Calculated properties

BaPdGaAl [R3m]
functional: r2SCAN
barium 5p occupation number per atom: 5.9
normalized first moment of the occupied Ba 5p projected density of states about E_F: -13.94 eV
palladium 4d occupation number per atom: 9.3
normalized first moment of the occupied Pd 4d projected density of states about E_F: -3.46 eV
gallium 4s occupation number per atom: 1.2
normalized first moment of the occupied Ga 4s projected density of states about E_F: -6.35 eV

TlZrF₅ [P2₁/c]
functional: r2SCAN
energy above the convex hull: 0.0 meV/atom
cohesive energy per atom: 5.23 eV atom⁻¹
theoretical density: 6.18 g/cm^3
formation energy per atom including spin-orbit coupling: -3.465 eV atom⁻¹
experiment: density 6.12 g/cm³ (single crystal)

ordered MnSe₁.₅S₀.₅ [Pm]
functional: r2SCAN+rVV10
electric field gradient V_zz at S: -0.90 ×10²¹ V/m²
quadrupole asymmetry parameter for sulfur: 0.33
magnitude of the S quadrupole coupling constant: 1.51 MHz
highest NQR transition frequency for S: 0.766 MHz

CaRhAs [P213]
functional: r2SCAN
N(E_F): 0.23 per eV per atom

Ca₂Ag₂IrO₆ [C2/m]
functional: r2SCAN
largest sphere-integrated spin magnetic moment: 1.10 μB

Sr2Pt4Si3Sb [P-4m2]
functional: r2SCAN
N(E_F): 0.40 per eV per atom

C9H6N6 [P-1]
functional: r2SCAN+rVV10
modulus of rigidity: 6.7 GPa
E: 17.2 GPa
Poisson's ratio (μ): 0.28
theoretical density: 1.63 g/cm^3
bulk modulus B: 12.6 GPa
universal anisotropy: 6.1

Pu₂Se₃ [Pnma]
functional: HSE06
calculated bandgap energy: 0.5 eV

FeCo₂Pt₉ [P4/mmm]
functional: r2SCAN
average QTAIM charge of Fe: 1.05 e
average QTAIM charge of Co: 0.79 e
average QTAIM charge of Pt: -0.29 e

ordered CuInTe₁.₅S₀.₅ [C2]
functional: r2SCAN+rVV10
single-crystal elastic constant C11: 86.1 GPa
single-crystal elastic constant C12: 47.4 GPa
single-crystal elastic constant C13: 36.7 GPa
single-crystal elastic constant C22: 75.1 GPa
single-crystal elastic constant C23: 48.1 GPa
single-crystal elastic constant C33: 87.6 GPa

TiRh [P4/mmm]
functional: r2SCAN
Bader volume averaged over Ti sites: 9.6 Å^3
Bader volume averaged over Rh sites: 19.8 Å^3

Zr₂Rh₂Ga₃ [C2/m]
functional: r2SCAN
zirconium 4d occupation number per atom: 2.9
normalized first moment of the occupied Zr 4d projected density of states about E_F: -2.31 eV
rhodium 4d occupation number per atom: 8.3
normalized first moment of the occupied Rh 4d projected density of states about E_F: -3.03 eV
gallium 4s occupation number per atom: 1.1
normalized first moment of the occupied Ga 4s projected density of states about E_F: -7.27 eV

YFe₂B₆ [Immm]
functional: r2SCAN
single-crystal elastic constant C44: 195 GPa
single-crystal elastic constant C55: 174 GPa
single-crystal elastic constant C66: 183 GPa

Sc₂NiS [Cmcm]
functional: r2SCAN
scandium 3d occupation number per atom: 1.9
normalized first moment of the occupied Sc 3d projected density of states about E_F: -2.52 eV
nickel 3d occupation number per atom: 8.9
normalized first moment of the occupied Ni 3d projected density of states about E_F: -2.03 eV
sulfur 3p occupation number per atom: 4.8
normalized first moment of the occupied S 3p projected density of states about E_F: -5.31 eV

ErCuAl [P6̄2m]
functional: r2SCAN
modulus of rigidity: 46.8 GPa
E: 120 GPa
Poisson's ratio (μ): 0.28
theoretical density: 7.76 g/cm^3
bulk modulus B: 93.1 GPa
universal anisotropy: 0.98

CsTaS3 [Pnma]
functional: r2SCAN+rVV10
magnitude of the Ta quadrupole coupling constant: 1471 MHz
highest NQR transition frequency for Ta: 315 MHz